PBEsol gives Pd_5 cluster adsorbed on Al(111) (not reacted with the substrate) (remark: the same calculation in r2SCAN+rVV10 missed its lab check; a larger cell may hold a lower, longer shape; rests on an intact structure that is metastable against reacting with the surface) a relative energy of the upright or heaped isomer with respect to the flat-lying isomer of 1.42 eV. HSE06 gives W(Si) in silicon-I (charge -1, spin 1/2, about D2d symmetry, nucleus: Si with 4 Si at 2.35 to 2.36 Å, 3.87 Å from the atom with the most spin, mean of 4 alike) a net unpaired spin inside the atomic Voronoi polyhedron of 0.017 electrons, a Ns↑ − Ns↓ in the atom's PAW sphere of 0.005 electrons and a PAW-sphere p spin population of the atom of 0.006 electrons. optB88-vdW//rev-vdW-DF2 predicts that the bond scission of adsorbed SiClN(CH3)2 that gives N(CH3)2* and SiCl* on the Si-terminated (110) surface of Mo5Si3 (remark: not checked against measurements) has a ΔE_rxn (species adsorbed separately) of -0.29 eV. ωB97M-V//r2SCAN+rVV10 gives the reaction O-H* + Ti(OtBu)4 → O-Ti(OtBu)3* + tBuOH (first ligand exchange) on hydroxylated anatase TiO2(001), with 4.7 terminal OH per nm² (1.28 nm² cell) (remark: not checked against measurements) a reaction energy from separated reactants to separated products of -1.20 eV. PBE0-D3(BJ)/SMD//B3LYP-D4 predicts that the aqueous cleavage of the Ge-O bond of Ge(OH)F2-OSiH3 (a cluster model of SiGe's oxide) by HF (3 further explicit waters, etchant at 1 mol/L, associative path) (remark: this method missed its lab check; another path, with a much lower barrier, may be taken instead) has a ΔG‡(25 °C, largest rise from reactants or any earlier minimum) of 37.0 kJ/mol and a log10 of the per-bond transition state theory rate in s⁻¹ at 25 °C in 1 M etchant of 6.3. LAK on r2SCAN geometries predicts that an O atom (bonded to 2 In and 1 Ga; 3.08 Å from the defect) at an O vacancy holding one H (charge -1; as H on metal; the missing O was bonded to 1 In, 1 Ga and 2 Zn; nearest metals Zn at 1.5 Å, Ga at 1.7 Å, Zn at 2.0 Å, In at 2.6 Å and Ga at 3.5 Å) in amorphous multicomponent oxide with In, Ga and Zn cations in a mole ratio of 1:3:6 (remark: such values missed their lab check; a learned potential made the glass; metals trap two of the electrons, and in HSE06 such forms are almost never as stable as charge +1) has a ¹⁷O quadrupole coupling C_Q (eQV_zz/h) of 1.93 MHz. PBEsol on HSE06 geometries predicts that W(Ga) in IGZO (InGaZnO4) (P2/m) (Ga and Zn ordered in rows, charge +2, spin 1/2, about Cs symmetry, nucleus: In with 6 O at 2.15 to 2.32 Å, 3.73 Å from the atom with the most spin) (remark: sensitive to the k-mesh; the isotropic part lacks core polarization) has an indium-115 isotropic HFC constant of 43.2 MHz and an axial component of the ¹¹⁵In hyperfine tensor, (A∥ − a_iso)/2 of 3.39 MHz. DD-PBE0 on HSE06 geometries predicts that Ni on Zr's site in monoclinic ZrO2 (P21/c) (charge -2, spin 1, about C1 symmetry, nucleus: O with 3 Zr at 2.11 to 2.22 Å and 1 Ni at 2.31 Å, 2.31 Å from the atom with the most spin) has an a_iso(¹⁷O) of -10.9 MHz, a ¹⁷O dipolar hyperfine coupling T (A∥ = a_iso + 2T) of -2.51 MHz, a CQ(¹⁷O) of -0.77 MHz and a net unpaired spin inside the atomic Voronoi polyhedron of 0.022 electrons. rev-vdW-DF2 gives the reaction H2O* → OH* + H* on Rh(100) (remark: not checked against measurements) a ΔE_rxn (species adsorbed separately) of -0.31 eV. HSE06 gives V_N + H near the Al2SiO5/GaN(0001) interface (1.5 Å from the Al2SiO5/Ga-face GaN(0001) interface (interface 1), on the GaN side) (remark: one site in one model; the passivant doesn't stay bonded at the defect; this method missed its lab check) an isotropic Ga-69 hyperfine coupling constant of the atom with the largest spin density, charge state +1 of 2495.6 MHz. r2SCAN + one-dimensional multiphonon theory with HSE06 coupling predicts that Ag(Si) in alpha-quartz silica (P3221) (spin state with total moment 1 μB for defect charge 0 and 0 μB for defect charge -1) (remark: a lower electronic state was found; from an extrapolated curve; near or past the s-wave limit, so it only shows fast capture; depends on where the coupling is taken; such values missed their lab check badly, and real capture can be far faster) has a direct multiphonon hole capture cross-section at 300 K, charge state -1 of 6.9e-13 cm². DD-r2SCAN predicts that Os on Ti's site in tetragonal SrTiO3 (I4/mcm) (net spin 1 μB at charge +3 and 2 μB at charge +2) (remark: depends on the cell's size; may include a distortion of the host itself; such values missed their lab check) has a lattice relaxation energy in charge state +3, starting from the relaxed structure of charge state +2 of 0.82 eV, a Huang–Rhys factor in charge state +3, starting from the geometry of charge state +2 of 15, a ħΩ (charge +3, +3/+2 configuration coordinate) of 45 meV, a lattice relaxation energy in charge state +2, starting from the relaxed structure of charge state +3 of 0.85 eV, a Huang–Rhys factor in charge state +2, starting from the geometry of charge state +3 of 15 and a ħΩ (charge +2, +3/+2 configuration coordinate) of 46 meV.